Simulation summary

OH-terminated amorphous Al2O3 (7.2 OH nm⁻²), reaction O-[C10H23Si]* + MoO2Cl2 → O-MoOCl2(O[C10H23Si])* at a full inhibitor layer of (dimethylamino)dimethyl(octyl)silane (bound by SiMe2(nOct)(NMe2) + H* → SiC10H23* + C2H7N; 2.7 per nm²), 1.11 nm² cell; ωB97M-V//r²SCAN+rVV10 (remark: not checked against measurements; an unconfirmed saddle; one patch of a glass that a learned potential made; the slab has a lower form); apparent activation energy relative to the separated reactants: 0.63 eV; activation barrier relative to the adsorbed state: 1.28 eV
TiN(111) capped by 1 ML O in the next-layer N positions, with one in three O bearing H, reaction O-H* + CoCp(CO)2 → O-Co(CO)2* + CpH (CoCp(CO)2 = dicarbonyl(cyclopentadienyl)cobalt), 0.93 nm² cell; optB88-vdW//r²SCAN+rVV10 (remark: r2SCAN+rVV10 missed its lab check on barriers; a structure isn't fully relaxed; an approximate top, which may be no true saddle; its electronic state is in doubt; the path was followed in a higher electronic state); activation barrier relative to the adsorbed state: 1.14 eV; apparent activation energy relative to the separated reactants: 0.11 eV
hydroxylated monoclinic HfO2(-111) slab with a terminal OH density of 2.3 nm⁻² and a bridging OH density of 2.3 nm⁻², reaction O-H* + Ru(EtCp)2 → O-Ru(EtCp)* + EtCpH (Ru(EtCp)2 = bis(ethylcyclopentadienyl)ruthenium) at a full inhibitor layer of (dimethylamino)trimethylsilane (bound by SiMe3(NMe2) + H* → SiC3H9* + C2H7N; 3.1 per nm²), less one molecule per cell,, 1.31 nm² cell, gas at 10 Pa; transition-state theory on rev-vdW-DF2//r²SCAN+rVV10 (remark: not checked against measurements; the reference layer relaxed to a lower form; with estimated vibrations); log10 of the site-normalised net rate (s⁻¹) at 150 °C, parallel reactions not considered: -24.6; log10 of the site-normalised net rate (s⁻¹) at 250 °C, parallel reactions not considered: -20.2; log10 of the site-normalised net rate (s⁻¹) at 350 °C, parallel reactions not considered: -17.1
clean Pt(111), reaction Ru(tmm)(CO)3 → C7H5O3Ru* + H* (by C-H scission; Ru(tmm)(CO)3 = tricarbonyl(trimethylenemethane)ruthenium) at a full inhibitor layer of butanal (bound by butanal → C4H7O* + ½ H2; 5.4 per nm²), 1.67 nm² cell; rev-vdW-DF2//r²SCAN+rVV10 (remark: not checked against measurements; the inhibitors move aside, over an unknown barrier; the reference layer relaxed to a lower form); E(adsorbed products) − E(separated reactants): 2.50 eV
clean Ru(10-10), bis(ethylcyclopentadienyl)ruthenium adsorbed on a full inhibitor layer of aniline (bound by aniline → C6H6N* + ½ H2; 3.3 per nm²), 0.92 nm² cell, gas at 10 Pa; transition-state theory on rev-vdW-DF2//r²SCAN+rVV10 (remark: not checked against measurements; crowded by its periodic images; its electronic state is in doubt; r2SCAN+rVV10's magnetism here may be an artefact; with estimated vibrations); log10 θ_mol,eq (fractional, non-reactive) at 250 °C: -6.4
OH-terminated amorphous SiO2 (4.1 OH nm⁻²), reaction O-H* + HfCl4 → O-HfCl3* + HCl at a full inhibitor layer of (tert-butyl)(dimethylamino)dimethylsilane (bound by SiMe2(tBu)(NMe2) + H* → SiC6H15* + C2H7N; 2.1 per nm²), less one molecule per cell,, 1.45 nm² cell, gas at 10 Pa; transition-state theory on ωB97M-V//r²SCAN+rVV10 (remark: not checked against measurements; one patch of a glass that a learned potential made; the slab has a lower form; with estimated vibrations); log10 of the site-normalised net rate (s⁻¹) at 150 °C, parallel reactions not considered: 4.1; log10 of the site-normalised net rate (s⁻¹) at 250 °C, parallel reactions not considered: 4.1; log10 of the site-normalised net rate (s⁻¹) at 350 °C, parallel reactions not considered: 4.0
clean W(110), reaction Hf(MeCp)2Me2 → C14H19Hf* + H* (by C-H scission; Hf(MeCp)2Me2 = dimethylbis(methylcyclopentadienyl)hafnium) at a full inhibitor layer of bis(dimethylamino)dimethylsilane (bound by SiMe2(NMe2)2 → SiC4H12N* + C2H6N*; 1.3 per nm²), less one molecule per cell,, 1.48 nm² cell; r²SCAN+rVV10 (remark: not checked against measurements); E(adsorbed products) − E(separated reactants): -2.81 eV
clean Cu(111), reaction Ru(chd)(CO)3 → Ru(chd)(CO)2* + CO* (Ru(chd)(CO)3 = tricarbonyl(1,3-cyclohexadiene)ruthenium) at a full inhibitor layer of acetic acid (bound by AcOH → C2H3O2* + ½ H2; 6.7 per nm²), less one molecule per cell,, 1.48 nm² cell, gas at 10 Pa; transition-state theory on optB88-vdW//r²SCAN+rVV10 (remark: not checked against measurements; an unconfirmed saddle; the product can fall back, so it assumes a further step that takes 1 s; with estimated vibrations); log10 of the site-normalised net rate (s⁻¹) at 150 °C, parallel reactions not considered: -17.1; log10 of the site-normalised net rate (s⁻¹) at 250 °C, parallel reactions not considered: -16.6; log10 of the site-normalised net rate (s⁻¹) at 350 °C, parallel reactions not considered: -16.2
disordered RuO2 layer on Ru(0001), with 3.8 OH per nm² (a model of ruthenium's native oxide), reaction Zr(NMe2)4 → C8H23N4Zr* + H* (by C-H scission; Zr(NMe2)4 = tetrakis(dimethylamido)zirconium), 1.57 nm² cell; optB88-vdW//r²SCAN+rVV10 (remark: r2SCAN+rVV10 missed its lab check on barriers; its electronic state is in doubt; one patch of a glass that a learned potential made); apparent activation energy relative to the separated reactants: -1.94 eV
bare NiSi(010), in the setting Pnma, whose b is the shortest axis, reaction Hf(NMe2)4 → C8H23HfN4* + H* (by C-H scission; Hf(NMe2)4 = tetrakis(dimethylamido)hafnium) at a full inhibitor layer of butanethiol (bound by BuSH → C4H9S* + H*; 4.4 per nm²), less one molecule per cell,, 1.13 nm² cell, gas at 10 Pa; transition-state theory on r²SCAN+rVV10 (remark: not checked against measurements; a product has no bond to the surface, and might desorb; assumes that the H is carried off; crowded by its periodic images; the inhibitors move aside, over an unknown barrier; the reference layer relaxed to a lower form; the slab has a lower form; with estimated vibrations); log10 of the site-normalised net rate (s⁻¹) at 150 °C, parallel reactions not considered: -23.1; log10 of the site-normalised net rate (s⁻¹) at 250 °C, parallel reactions not considered: -20.3; log10 of the site-normalised net rate (s⁻¹) at 350 °C, parallel reactions not considered: -18.3
silicon (100) surface, 2×1 dimer reconstruction, with one hydrogen atom on each dimer atom, reaction Si-H* + Ru(acac)2(CO)2 → Si-Ru(acac)(CO)2* + Hacac (Ru(acac)2(CO)2 = bis(acetylacetonato)dicarbonylruthenium), 2.36 nm² cell, gas at 10 Pa; transition-state theory on HSE06-D3(BJ)//r²SCAN+rVV10 (remark: r2SCAN+rVV10 missed its lab check on sticking probabilities; the saddle may be that of another motion); log10 of the site-normalised net rate (s⁻¹) at 150 °C, parallel reactions not considered: -12.6; log10 of the site-normalised net rate (s⁻¹) at 250 °C, parallel reactions not considered: -10.6; log10 of the site-normalised net rate (s⁻¹) at 350 °C, parallel reactions not considered: -9.2; log10 of the site-normalised net rate (s⁻¹) at 450 °C, parallel reactions not considered: -8.1
AlN(0001), with NH2 on three in four of the top Al atoms and NH3 on the rest, carrying the product of N-H* + RuCp2 → N-Ru(C5H5)* + CpH, reaction Ru(C5H5)* + H2 → RuH* + CpH, 1.00 nm² cell, gas at 10 Pa; transition-state theory on rev-vdW-DF2//r²SCAN+rVV10 (remark: not checked against measurements; a structure isn't fully relaxed; an approximate top, which may be no true saddle; the polar slab has an unscreened field; the reference surface relaxed to a lower form; the saddle covers only part of the step); activation energy for reaction out of the adsorbed state from the Arrhenius equation at 250 °C: 1.66 eV; log10(k/s⁻¹) from the adsorbed state at 250 °C: -5.3; log10(k_rev/s⁻¹) at 250 °C: 9.2; log10 of the one-way (forward) rate per site in s⁻¹ at 250 °C, with no reverse reaction: -12.8